Computed values

| crystal | space group | case | method | result | measured |
|---|---|---|---|---|---|
| orthorhombic Ni3As2O8 | - | - | r2SCAN+DMFT at 600 K with no U on the anions, paramagnetic, at long wavelengths | zero-frequency electronic refractive index n(0) within DMFT 1.97 | - |
| Bi4O4Se3 | Cm | - | HSE06+D3 | calculated minimum direct band gap 1.63 eV; mass density 9.15 g cm⁻³ | - |
| TiZn2O4 | Imma | - | HSE06 hybrid DFT | calculated energy gap 3.16 eV | TiZn2O4 (cubic inverse spinel, Fd-3m): optical gap = 3.44 eV (direct Tauc plot, phase assigned within multiphase powder, diffuse reflectance Tauc plot) |
| Sc3BiTe2 | Cmcm | - | r2SCAN+rVV10 | mass density 6.36 g cm⁻³; energy above the lowest-energy combination of other phases -5 meV per atom; energy of cohesion 4.58 eV/atom; N(EF) 0.51 per eV per atom | - |
| MnSe2O6 | P2_1/c | - | HSE06 hybrid DFT | Λ at κ_cum/κL = 0.5 (HSE06 phonon BTE, 300 K) 69.1 nm; relative contribution of four-phonon processes to the scattering of heat-carrying modes at 300 K, from the Boltzmann transport equation with HSE06 8.1 % | - |
| D019 Ir3Mo | - | - | r2SCAN meta-GGA | ΔEf -0.36 eV/atom | - |
| Al3Fe7 | R-3m | - | r2SCAN meta-GGA | ΔEf -0.14 eV/atom | - |
| InGa2Te3 | C2/m | (20-1) surface | r2SCAN meta-GGA | IP 5.27 eV | - |